Calculated properties

| formula | symmetry | case | method | remark | result |
|---|---|---|---|---|---|
| gaseous pentaethoxoniobium (Nb(OEt)5) | - | Nb atom (bonded to 5 O), molecule in vacuo | r2SCAN on r2SCAN+rVV10 geometries | - | Bader atomic charge q(Nb) in the electronic ground state 2.76 e; final-state Bader charge of Nb, including the core-hole charge 2.58 e |
| cubic scandium trialuminide | Pm$\bar{3}$m | Nb substitutional on Al | DFT-r2SCAN | - | Bader charge on Nb -0.41 e; μ(Nb) 0.0 Bohr magnetons; Ω$_{rel}$ 7.6 Å^3; closest Nb-Al contact 2.82 Å; closest Nb-Sc contact 2.95 Å |
| cubic molybdenum | Im$\bar{3}$m | Nb on Mo's site at the top of the slip by 1/2[11-1] on (112) | DFT-r2SCAN | - | Bader charge of Nb at the site nearest the fault plane 0.64 e; distance between niobium and its closest atom, for Nb on the site nearest the fault plane 2.745 Å; Bader charge of Nb far from the fault 0.68 e; shortest interatomic distance to Nb at a site far from the fault 2.748 Å; defect relaxation volume away from the fault, in the bulk-like region 2.0 Å^3 |
| Nb_i in amorphous WN | - | largest-void insertion with ionic relaxation, mean of the per-site values | DFT-r2SCAN | a learned potential made the glass | q$_{Bader}$(Nb) at the lowest-barrier saddle point 1.77 e; Bader volume of Nb at the saddle point of the lowest-barrier hop 12.3 Å^3; magnetic moment on Nb at the transition state for the lowest-energy-barrier hop 0.0 Bohr magnetons; d$_{NN}$(Nb) at the saddle point of the lowest-barrier hop 1.99 Å |
| single Nb atom on unsupported graphene with a six-carbon pore, one hexagon in size, whose 6 pore-edge atoms are substituted by N | - | at its landing site | r2SCAN+rVV10 | - | Bader charge of Nb 1.52 e; shortest niobium–nitrogen distance 2.21 Å |
| Cu | Fm-3m | Nb on Cu's site at the coherent twin boundary on (111) | DFT-r2SCAN | - | Bader charge of Nb at the site nearest the fault plane 1.11 e; distance between niobium and its closest atom, for Nb on the site nearest the fault plane 2.587 Å; Bader charge of Nb far from the fault 1.10 e; shortest interatomic distance to Nb at a site far from the fault 2.587 Å; defect relaxation volume away from the fault, in the bulk-like region 8.2 Å^3 |
| cubic tungsten | Im$\bar{3}$m | Nb on W's site at the top of the slip by 1/2[1-11] on (110) | DFT-r2SCAN | - | Bader charge of Nb at the site nearest the fault plane 0.81 e; distance between niobium and its closest atom, for Nb on the site nearest the fault plane 2.766 Å; Bader charge of Nb far from the fault 0.84 e; shortest interatomic distance to Nb at a site far from the fault 2.76 Å; defect relaxation volume away from the fault, in the bulk-like region 1.7 Å^3 |
| one niobium atom on an unsupported 1H-phase MoS$_{2}$ monolayer with one sulfur vacancy on the upper side | - | adsorption geometry, approach from the underside | r2SCAN+rVV10 | - | Bader charge of Nb 1.16 e; Hirshfeld spin population of Nb, N↑ − N↓ 2.50 Bohr magnetons; total magnetization 5 Bohr magnetons; shortest niobium–sulfur distance 2.39 Å; shortest niobium–molybdenum distance 2.94 Å |
| one Nb atom on free-standing pristine monolayer 1T-TiS2 | - | where it lands | r2SCAN+rVV10 | - | Bader charge of Nb 1.33 e; Hirshfeld spin population of Nb, N↑ − N↓ 0.88 Bohr magnetons; total magnetization 1 Bohr magnetons; shortest niobium–sulfur distance 2.29 Å; shortest niobium–titanium distance 2.95 Å |
| amorphous Al$_{2}$O$_{3}$ sandwiched between Mo(110) electrodes with 6.2 additional O atoms/nm² | - | added Nb atom (bonded to 5 O at 2.02 to 2.15 Å and 1 Mo at 3.13 Å; 2.1 Å into the amorphous Al2O3 from the electrode's outer plane) at Nb on Al's site (2.1 Å into the amorphous Al2O3 from the electrode's outer plane) in a stack | DFT-r2SCAN | one small model of the interface; the stack has a lower, rebuilt form | net atomic charge of Nb from Bader analysis of the ground state 2.04 e; electron gain Δn at the core-hole site (bands within ~1 eV of E$_{F}$) 0.77 |
| single Nb atom on freestanding 1H-TaS$_{2}$ monolayer with an S divacancy formed by removing the top and bottom S atoms of one column | - | at its landing site | rev-vdW-DF2 | - | Bader charge of Nb 0.59 e; Hirshfeld spin population of Nb, N↑ − N↓ 0.00 Bohr magnetons; total magnetization 0 Bohr magnetons; shortest niobium–sulfur distance 2.49 Å; shortest niobium–tantalum distance 2.52 Å |
| single Nb atom on freestanding 1H-WS$_{2}$ monolayer with an S divacancy formed by removing the top and bottom S atoms of one column | - | at its landing site | r2SCAN+rVV10 | - | Bader charge of Nb 0.89 e; Hirshfeld spin population of Nb, N↑ − N↓ 0.74 Bohr magnetons; total magnetization 1 Bohr magnetons; shortest niobium–tungsten distance 2.60 Å |